DFT results

| formula | symmetry | theory | result |
|---|---|---|---|
| MgLi₂Cl₄ | Cmc2₁ | PBEsol | e33,max 0.37 C/m²; maximum longitudinal piezoelectric coefficient d33 27.0 pC/N; maximum longitudinal piezoelectric voltage coefficient 493.8 mV m/N; maximum shear-mode piezoelectric charge coefficient 38.3 pC/N; dh 3.8 pC/N; max. k_t² 13.7 % |
| Be(OH)F | Cc | PBEsol | e33,max 0.70 C/m²; maximum longitudinal piezoelectric coefficient d33 18.7 pC/N; maximum longitudinal piezoelectric voltage coefficient 412.3 mV m/N; maximum shear-mode piezoelectric charge coefficient 33.4 pC/N; dh 22.8 pC/N; max. k_t² 17.1 % |
| KSCN | Ima2 | r2SCAN | e33,max 0.24 C/m²; maximum effective transverse piezoelectric coefficient e31,f 0.35 C/m²; maximum energy harvesting figure of merit e31,f²/ε 2.0 GPa; dh 4.7 pC/N; minimum principal converse piezoelectric coefficient d with the field along the polar axis -5.3 pC/N |
| SnCuNd₃S₇ | P6₃ | PBEsol | e33,max 1.31 C/m²; maximum longitudinal piezoelectric coefficient d33 36.3 pC/N; maximum longitudinal piezoelectric voltage coefficient 153.7 mV m/N; maximum shear-mode piezoelectric charge coefficient 39.8 pC/N; dh 7.7 pC/N; max. k_t² 11.2 % |
| Sr₄OI₃Br₃ | P6₃mc | r2SCAN | e33,max 0.19 C/m²; maximum longitudinal piezoelectric coefficient d33 5.5 pC/N; maximum longitudinal piezoelectric voltage coefficient 64.7 mV m/N; maximum shear-mode piezoelectric charge coefficient 12.7 pC/N; dh 3.1 pC/N; max. k_t² 0.9 % |
| VRbB₂O₆ | Cc | LDA | e33,max 0.56 C/m²; maximum longitudinal piezoelectric coefficient d33 26.3 pC/N; maximum longitudinal piezoelectric voltage coefficient 367.9 mV m/N; maximum shear-mode piezoelectric charge coefficient 29.1 pC/N; dh 11.4 pC/N; max. k_t² 12.4 % |
| Ti₂HoKO₆ | Pmc2₁ | PBEsol | e33,max 4.73 C/m²; maximum longitudinal piezoelectric coefficient d33 31.4 pC/N; maximum longitudinal piezoelectric voltage coefficient 59.1 mV m/N; maximum shear-mode piezoelectric charge coefficient 65.1 pC/N; dh 17.8 pC/N; max. k_t² 21.8 % |
| Na₃SbS₄ | I-43m | PBEsol | e33,max 0.97 C/m²; dh 0.0 pC/N; max. k_t² 22.1 % |
| Nb₂NaKO₆ | R3 | PBEsol | e33,max 8.80 C/m²; dh 19.4 pC/N; max. k_t² 55.7 %; minimum principal converse piezoelectric coefficient d with the field along the polar axis 3.2 pC/N; max. thickness-shear k² 91.5 % |
| Ga₃MgLa₃Si₂O₁₄ | P321 | PBEsol | e33,max 0.02 C/m²; maximum longitudinal piezoelectric coefficient d33 0.2 pC/N; maximum longitudinal piezoelectric voltage coefficient 0.9 mV m/N; maximum shear-mode piezoelectric charge coefficient 4.4 pC/N; dh 0.0 pC/N; max. k_t² 0.0 % |
| K₂NbO₄H | Pc | r2SCAN | e33,max 7.28 C/m²; maximum longitudinal piezoelectric coefficient d33 199.8 pC/N; maximum longitudinal piezoelectric voltage coefficient 91.7 mV m/N; maximum shear-mode piezoelectric charge coefficient 271.7 pC/N; dh 49.3 pC/N; max. k_t² 51.0 % |
| Li₃NaCsCl₅ | Pm | PBEsol | e33,max 0.99 C/m²; max. k_t² 41.3 %; max. thickness-shear k² 52.2 %; maximum effective transverse piezoelectric coefficient e31,f 1.13 C/m²; maximum energy harvesting figure of merit e31,f²/ε 9.5 GPa |
| LiBF₄ | Pmn2₁ | PBEsol | e33,max 0.27 C/m²; maximum longitudinal piezoelectric coefficient d33 8.2 pC/N; maximum longitudinal piezoelectric voltage coefficient 133.4 mV m/N; maximum shear-mode piezoelectric charge coefficient 15.9 pC/N; dh 2.9 pC/N; max. k_t² 2.6 % |
| Na2ZnSiS4 | Pc | PBEsol | e33,max 0.64 C/m²; max. k_t² 9.9 %; max. thickness-shear k² 20.1 %; maximum effective transverse piezoelectric coefficient e31,f 0.94 C/m²; maximum energy harvesting figure of merit e31,f²/ε 10.4 GPa |
| KSnCl3 | R3c | PBEsol | e33,max 1.25 C/m²; dh 47.3 pC/N; max. k_t² 37.7 %; max. thickness-shear k² 53.1 %; maximum effective transverse piezoelectric coefficient e31,f 1.03 C/m²; maximum energy harvesting figure of merit e31,f²/ε 4.7 GPa |
| Zr11TiO24 | P1 | r2SCAN | e33,max 2.07 C/m²; maximum longitudinal piezoelectric coefficient d33 7.4 pC/N; maximum longitudinal piezoelectric voltage coefficient 32.0 mV m/N; maximum shear-mode piezoelectric charge coefficient 13.1 pC/N; dh 12.3 pC/N; max. k_t² 5.5 % |